Calculated properties

r2SCAN+rVV10 predicts that Lu2HfSnS6 (space group Pm) has a net magnetic moment μ of 0.0 μB/atom.
DFT-PBEsol gives Mo₂TcSi (space group #86) a K0 of 260 GPa.
the study of adsorption in HSE06 (starting from r2SCAN's structures) predicts that Pb₅Ta₄O₁₅(0001) surface (space group #164) (slab: large) has an adsorption energy E_ads of OH calculated with the HSE06 hybrid functional of 2.54 eV.
DFT-r2SCAN predicts that Bi4Ti3O12 (space group Pc) has a mass density of 7.94 g/cc, a decomposition energy (negative if stable) of -17 meV atom⁻¹ and an E_coh per atom of 5.30 eV per atom. Experiment gives Bi4Ti3O12 (phase not stated) a density of 7.85 g/cm³ (298 K, orthorhombic crystals).
DFT-HSE06 gives BeAl₂SiN₄ (space group #31) a theoretical direct band gap of 6.49 eV.
DFT-r2SCAN predicts that Ca₁₈HfSn₁₁O₄₂ (space group #1) has a net magnetic moment μ of 0.0 μB/atom.
an estimate of Ce³⁺'s light (r2SCAN+U ΔSCF and a learned potential's force constants, scaled to measurement) gives LaAlBr₆ (space group #2) an estimated photon energy of 5d → 4f emission from trivalent cerium of 3.42 eV.
DFT-r2SCAN predicts that Zr20SnSb12N3 (space group P-31m) has a mass density of 7.68 g/cc, a decomposition energy (negative if stable) of 56 meV atom⁻¹, an E_coh per atom of 5.45 eV per atom and an electronic DOS g(EF) of 0.54 per eV per atom.
DFT-r2SCAN gives Ni₃IrPt₂(001) surface (space group #12) (slab: large) a meta-GGA (r2SCAN) adsorption energy for *O of 0.87 eV.
DFT-r2SCAN gives Ta₂GaN (space group #194) a net magnetic moment μ of 0.0 μB/atom.
DFT-r2SCAN gives YHfN2 (space group R-3m) a mass density of 9.52 g/cc, a decomposition energy (negative if stable) of -17 meV atom⁻¹, an E_coh per atom of 6.99 eV per atom and an electronic DOS g(EF) of 0.21 per eV per atom.
DFT-r2SCAN predicts that AcPt₄In (space group #216) has a net magnetic moment μ of 0.0 μB/atom.
DFT-r2SCAN gives La₂Pd₂S (space group #164) a volume of 26 A^3/atom.
r2SCAN+rVV10 gives CuInTa2S4 (space group P3m1) a net magnetic moment μ of 0.0 μB/atom.
r2SCAN+rVV10 gives Sr₅Y₂O₈ (space group #63) an enthalpy of formation of -3.3 eV per atom.
DFT-r2SCAN gives Ni2PtRhO8 (space group P2/m) a K0 of 201 GPa.